Calculated properties

Mo(CO)₆ adsorbed on the β-Si₃N₄(0001) surface bearing 6.0 F and 6.0 NH groups per nm² (non-dissociative adsorption, θ = 0.67 nm⁻²) was studied in ωB97M-V//r²SCAN+rVV10 (remark: not checked against measurements), where its E_slab+ads − E_slab − E_ads,free equals -0.56 eV. the sublimation Ni2(C5H5)2(CO)2(s) → Ni2(C5H5)2(CO)2(g) (molecular crystal, space group P-1, 4 formula units per primitive cell, an ordered model of a disordered crystal) was studied in PBE0-D4//rev-vdW-DF2 (remark: the same calculation in rev-vdW-DF2 missed its lab check on differences between like compounds), where its ΔE_sub (static, no vibrations) equals 99.2 kJ mol⁻¹, its approximate solid-to-gas enthalpy change at 298 K (static energy change − 2RT) equals 94.2 kJ mol⁻¹ and its D4 dispersion contribution to the static sublimation energy equals 104.4 kJ mol⁻¹. Within PBEsol, polar orthorhombic Hf₀.₅Zr₀.₅O₂ (space group 29) with cation-site Sr at 3.12% and compensating O vacancies on 1.56% of the O sublattice ((001)-oriented film, ε = +2% (biaxial), one Zr₁₆Hf₁₅SrO₆₃ special quasirandom structure, monodomain, x1 along the long cell axis, x3 along P referenced to fluorite) (remark: not checked against measurements) is found to have an elastic stiffness coefficient c11 (Voigt notation) of 246 GPa, an elastic stiffness coefficient c22 (Voigt notation) of 339 GPa, an elastic stiffness coefficient c33 (Voigt notation) of 328 GPa, an elastic stiffness coefficient c23 (Voigt notation) of 103 GPa, an elastic stiffness coefficient c13 (Voigt notation) of 75 GPa and an elastic stiffness coefficient c12 (Voigt notation) of 77 GPa. Within ωB97M-V/C-PCM//B3LYP-D4, hydrolysis of the Si–N bond in the silicon nitride cluster model Si(NH₂)₂(OH)-NHSiH₃ by water in aqueous solution (associative pathway in pure water, 3 extra explicit H2O) (remark: this method missed its lab check) is found to have a ΔG for forming the fourth intermediate, an adduct, from the isolated reactants at 25 °C of 25.2 kJ mol⁻¹, a G_rel of the 5th TS (Si-N bond scission, T = 25 °C, referenced to separated reactants) of 33.2 kJ mol⁻¹ and a G(product complex) − G(separated reactants) at 25 °C of -23.7 kJ mol⁻¹. Randomly placed interstitial C atoms in Rh (space group Fm-3m) (12.0 per 100 lattice sites) was studied in PBEsol, where its electronic density of states at the Fermi energy, N(E_F) equals 1.4 states/(eV atom). the gas-phase ion-pair formation e⁻ + CH2FCF3 → CF3⁻ + CH2F⁺ + e⁻ (parent molecule: 1,1,1,2-tetrafluoroethane) was studied in PBE0-D3(BJ)//ωB97X-D3(BJ) (remark: not checked against measurements), where its thermodynamic threshold energy at 0 K equals 11.62 eV. Within LAK on r²SCAN geometries, an In atom (bonded to 6 O; 2.90 Å from the defect) at an O vacancy holding two H (charge +2; as one H on metal and a hydroxyl; the missing O was bonded to 2 In and 2 Ga; nearest metals Ga at 1.8 Å, Ga at 2.2 Å, In at 2.4 Å, In at 2.5 Å and Zn at 3.5 Å) in amorphous indium gallium zinc oxide with an atomic ratio of In:Ga:Zn = 4:2:3 (remark: such values missed their lab check, which had only other elements; a learned potential made the glass; the sign means little, as η is near 1) is found to have a nuclear quadrupole interaction constant C_Q(¹¹⁵In) of -180 MHz. An O atom (bonded to 2 In, 1 Ga and 1 Zn at 1.90 to 2.30 Å) in InGaZnO₄ in the amorphous phase (pristine structure from quench run 3) was studied in r²SCAN with semicore states (remark: such values missed their lab check; a learned potential made the glass), where its ¹⁷O NMR quadrupolar coupling parameter C_Q equals 1.92 MHz. gaseous CoO2 (name: cobalt dioxide) was studied in ωB97M-V without VV10//ωB97X-D3(BJ) (remark: not checked against measurements; a ground state's spin is unsure; spin-contaminated), where its static electronic polarizability (α_xx + α_yy + α_zz)/3 equals 5.32 Å^3. A surface O atom (bonded to H and Si, and to Hf of the adsorbate; level with the adsorbate-free surface's top heavy atom) beside the adsorbed product of the step O-HfCl3* + H2O → O-HfCl2(OH)* + HCl (earlier: HfCl4 binds at O-H and loses Cl as HCl) on α-cristobalite SiO2(101) with 4.9 single silanols per nm² (coverage 0.61 per nm²) was studied in HSE06 ΔSCF on r²SCAN+rVV10 geometries (remark: its lab check passed, but had no case like this; the product may have lower forms), where its O 1s core-level binding energy (CLBE, from the surface's pre-adsorption vacuum level, aligned to one measured peak) equals 539.79 eV and its O 1s core-level shift with respect to the substrate line equals 1.84 eV. Within B2GP-PLYP-D3(BJ)//ωB97X-D3(BJ), the gas-phase dissociative electron attachment e⁻ + GaBr3(OMe2) → GaBr2(OMe2) + Br⁻ (remark: not checked against measurements) is found to have a thermodynamic threshold energy at 0 K of 0.57 eV. Within ωB97M-V//ωB97X-D3(BJ), the dipolar dissociation (DD) channel e⁻ + CF₂I → F⁻ + [CFI]⁺ + e⁻ (gas phase) (remark: not checked against measurements) is found to have a thermodynamic threshold energy at 0 K of 10.14 eV. HCOOH* dissociation to COOH* + H* on F/Ir(111) with 11.6 F atoms/nm² (slab area 1.03 × 10⁻¹⁴ cm² per cell) was studied in optB88-vdW//rev-vdW-DF2 (remark: the same calculation in rev-vdW-DF2 missed its lab check on clean surfaces' barriers), where its intrinsic activation energy of the surface step, from the adsorbed reactant equals 0.90 eV, its reverse activation barrier from the separately adsorbed products equals 1.08 eV and its transition-state energy relative to that on the clean surface, both referenced to the gas phase equals -0.84 eV. Within r²SCAN-D4//ωB97X-D3(BJ), the gas-phase dissociative electron attachment e⁻ + SnF(NH2) → SnF + NH2⁻ (remark: not checked against measurements) is found to have a thermodynamic threshold energy at 0 K of 2.71 eV. Pca2₁ ZrO₂ with 6.25% Ge on the cation sites ((111) film, in-plane biaxial strain -2%, a single quasi-random Zr₃₀Ge₂O₆₄ configuration, best (lowest) unconstrained path found for reversing P in 32 f.u.) was studied in r2SCAN (remark: not checked against measurements; the path passes a structure below both polar states; its saddle is one of uniform reversal), where its transition-state energy for polarization switching, relative to the initial polar state equals 0.1 meV per formula unit. CH₃NHCHC* → CH₂NHCHC* + H* on Ni(111) was studied in harmonic transition-state theory on optB88-vdW//rev-vdW-DF2 (remark: the same calculation in rev-vdW-DF2 missed its lab check on barriers), where its base-10 logarithm of the forward reaction rate constant in s⁻¹ at 200 °C equals 6.2, its base-10 logarithm of the forward reaction rate constant in s⁻¹ at 300 °C equals 7.4, its base-10 logarithm of the forward reaction rate constant in s⁻¹ at 400 °C equals 8.4 and its log₁₀(k_−1/s⁻¹), reverse step, per site with θ = 1 for each reacting adsorbate, T = 300 °C equals 7.7.